First-principles data

LiRhAl2 in Fm-3m, on the lattice of LiRhGa2 / PBEsol / K0 127 GPa
MoTiCN in P3m1, No. 156 / MACE-MPA-0 (machine-learned potential) / K0 317 GPa